{"formula": "I4PtTl2", "sg": "P4/mmm, no. 123", "xc": "r2SCAN", "ρ_calc [g/cm³]": 6.35, "formation energy ΔE_cp relative to the most competing phases [meV atom⁻¹]": 15, "cohesive energy [eV/atom]": 2.63}
{"formula": "Ge2LiPdY", "sg": "I-4m2, no. 119", "xc": "r2SCAN", "ρ_calc [g/cm³]": 6.49, "formation energy ΔE_cp relative to the most competing phases [meV atom⁻¹]": -46, "cohesive energy [eV/atom]": 4.31, "DOS at the Fermi level [per eV per atom]": 0.30}
{"formula": "K2CuMoF6", "sg": "P21/c", "xc": "r²SCAN+U", "ρ_calc [g/cm³]": 3.82, "formation energy ΔE_cp relative to the most competing phases [meV atom⁻¹]": 86}
{"formula": "Na4(O2)(OH)2", "sg": "Cmce", "xc": "r²SCAN+rVV10", "ρ_calc [g/cm³]": 2.37, "formation energy ΔE_cp relative to the most competing phases [meV atom⁻¹]": 24, "cohesive energy [eV/atom]": 3.41}
{"formula": "Gd2CuP2", "sg": "P63/mmc", "xc": "r2SCAN", "ρ_calc [g/cm³]": 7.32, "formation energy ΔE_cp relative to the most competing phases [meV atom⁻¹]": 32, "cohesive energy [eV/atom]": 5.14, "DOS at the Fermi level [per eV per atom]": 0.29}
{"formula": "Cs2P2S6", "sg": "Immm, no. 71", "xc": "r2SCAN", "ρ_calc [g/cm³]": 2.73, "formation energy ΔE_cp relative to the most competing phases [meV atom⁻¹]": -69, "cohesive energy [eV/atom]": 3.43}
{"formula": "Ac2NaO6Re", "sg": "Fm-3m, no. 225", "xc": "r2SCAN", "ρ_calc [g/cm³]": 9.36, "formation energy ΔE_cp relative to the most competing phases [meV atom⁻¹]": 113, "cohesive energy [eV/atom]": 5.98, "DOS at the Fermi level [per eV per atom]": 0.38}
{"formula": "K2CdAu2(CN)6", "sg": "C2/m", "xc": "r2SCAN", "ρ_calc [g/cm³]": 3.60, "formation energy ΔE_cp relative to the most competing phases [meV atom⁻¹]": 282, "cohesive energy [eV/atom]": 4.87}
{"formula": "CsMoP2Te7", "sg": "C2, no. 5", "xc": "r2SCAN", "ρ_calc [g/cm³]": 4.61, "formation energy ΔE_cp relative to the most competing phases [meV atom⁻¹]": 226, "cohesive energy [eV/atom]": 2.78}
{"formula": "HfKS2", "sg": "R-3m, no. 166", "case": "non-spin-polarized", "xc": "r2SCAN", "ρ_calc [g/cm³]": 5.33, "cohesive energy [eV/atom]": 4.97, "DOS at the Fermi level [per eV per atom]": 0.35}
{"formula": "B4ScV", "sg": "P6/mmm, no. 191", "xc": "r2SCAN", "ρ_calc [g/cm³]": 4.39, "formation energy ΔE_cp relative to the most competing phases [meV atom⁻¹]": -45, "cohesive energy [eV/atom]": 6.46, "DOS at the Fermi level [per eV per atom]": 0.21}
{"formula": "Hg3Te2Se", "sg": "C2", "xc": "r2SCAN", "ρ_calc [g/cm³]": 8.26, "formation energy ΔE_cp relative to the most competing phases [meV atom⁻¹]": 27, "cohesive energy [eV/atom]": 1.60}
{"formula": "CuGaS4Sn", "sg": "I-4, no. 82", "xc": "r2SCAN", "ρ_calc [g/cm³]": 4.10, "formation energy ΔE_cp relative to the most competing phases [meV atom⁻¹]": 31, "cohesive energy [eV/atom]": 3.70}
{"formula": "NiIrZnGa", "sg": "F-43m", "xc": "r2SCAN", "ρ_calc [g/cm³]": 12.46, "formation energy ΔE_cp relative to the most competing phases [meV atom⁻¹]": 6, "cohesive energy [eV/atom]": 4.39, "DOS at the Fermi level [per eV per atom]": 0.45}
{"formula": "GeMg4Mn2O8", "sg": "I4/mmm, no. 139", "xc": "r2SCAN", "ρ_calc [g/cm³]": 4.35, "cohesive energy [eV/atom]": 5.11}
{"formula": "ordered Na0.5Li0.5BaF3", "sg": "P21/c, no. 14", "xc": "r2SCAN", "ρ_calc [g/cm³]": 4.97, "formation energy ΔE_cp relative to the most competing phases [meV atom⁻¹]": 39, "cohesive energy [eV/atom]": 4.90}
{"formula": "Fe2MgN4Si", "sg": "Pmn21, no. 31", "xc": "r2SCAN", "ρ_calc [g/cm³]": 4.15, "formation energy ΔE_cp relative to the most competing phases [meV atom⁻¹]": 46, "cohesive energy [eV/atom]": 5.07}
{"formula": "PbZnF6", "sg": "R-3", "xc": "r²SCAN+rVV10", "ρ_calc [g/cm³]": 6.07, "formation energy ΔE_cp relative to the most competing phases [meV atom⁻¹]": -22, "cohesive energy [eV/atom]": 3.58}
{"formula": "GaInMgTe4", "sg": "I-4, no. 82", "xc": "r²SCAN+rVV10", "ρ_calc [g/cm³]": 5.03, "formation energy ΔE_cp relative to the most competing phases [meV atom⁻¹]": 6, "cohesive energy [eV/atom]": 3.09}
{"formula": "F7LiNiV", "sg": "P-1, no. 2", "xc": "r²SCAN+U", "ρ_calc [g/cm³]": 3.76, "formation energy ΔE_cp relative to the most competing phases [meV atom⁻¹]": 35}
{"formula": "HIr3Sc", "sg": "Pm-3m, no. 221", "xc": "r2SCAN", "ρ_calc [g/cm³]": 16.52, "cohesive energy [eV/atom]": 6.04, "DOS at the Fermi level [per eV per atom]": 0.60}
{"formula": "Li7Sn2", "sg": "P-3m1, no. 164", "measured": "Li7Sn2 (orthorhombic, Cmmm): density = 2.99 g/cm³ (directly measured density)", "xc": "r2SCAN", "ρ_calc [g/cm³]": 2.97, "formation energy ΔE_cp relative to the most competing phases [meV atom⁻¹]": -2, "cohesive energy [eV/atom]": 2.37, "DOS at the Fermi level [per eV per atom]": 0.22}
{"formula": "Al3LaPt2", "sg": "C2/m, no. 12", "xc": "r2SCAN", "ρ_calc [g/cm³]": 8.92, "formation energy ΔE_cp relative to the most competing phases [meV atom⁻¹]": 20, "cohesive energy [eV/atom]": 5.45, "DOS at the Fermi level [per eV per atom]": 0.45}
{"formula": "lacunar spinel GaNb4S8", "xc": "PBE", "ρ_calc [g/cm³]": 4.54, "formation energy ΔE_cp relative to the most competing phases [meV atom⁻¹]": 35, "cohesive energy [eV/atom]": 5.27, "DOS at the Fermi level [per eV per atom]": 0.51}